Simulation summary

Task: estimate the r2SCAN + SOC result for Mn2Ga2Sn (C2/m).
Answer: orbital moment of Mn with magnetisation in the [0.07 0 1] direction 0.023 μ_B and orbital moment μ_L of Mn for b-axis magnetisation 0.014 μ_B

Q: What does r2SCAN + SOC give for CrNi4Cu (P4/mmm)?
A: The chromium orbital moment m_orb for S ∥ c is -0.006 μ_B and the orbital contribution to the Cr magnetic moment with spins oriented along the a axis is 0.002 μ_B.

Task: estimate the r2SCAN + SOC result for SrFe2Si2 (I4/mmm).
Answer: iron orbital moment m_orb for S ∥ c 0.046 μ_B and orbital contribution to the Fe magnetic moment with spins oriented along the a axis 0.065 μ_B

Task: estimate the r2SCAN + SOC result for Ti6MoCo (I4/mmm).
Answer: orbital contribution to the Co magnetic moment with spins oriented along the a axis 0.046 μ_B

Task: estimate the r2SCAN + SOC result for Ni3Pt (Pmmm).
Answer: platinum orbital moment m_orb for S ∥ c 0.106 μ_B and orbital moment μ_L of Pt for b-axis magnetisation 0.100 μ_B

Q: What does r2SCAN + SOC give for MnPtS4 (C2/m)?
A: The orbital moment μ_L of Mn for b-axis magnetisation is 0.002 μ_B and the orbital contribution to the Mn magnetic moment with spins oriented along the a axis is -0.004 μ_B.

Q: What does r2SCAN + SOC give for BaCuMnS3 (Cmcm)?
A: The orbital contribution to the Mn magnetic moment with spins oriented along the a axis is -0.003 μ_B and the orbital moment μ_L of Mn for b-axis magnetisation is -0.003 μ_B.

Task: estimate the r2SCAN + SOC result for Tl2ReI2Br4 (C2/m).
Answer: orbital moment of Re with magnetisation in the [0.36 0.01 1] direction -0.007 μ_B and orbital moment of Re with magnetisation in the [1 −0.07 0.45] direction -0.007 μ_B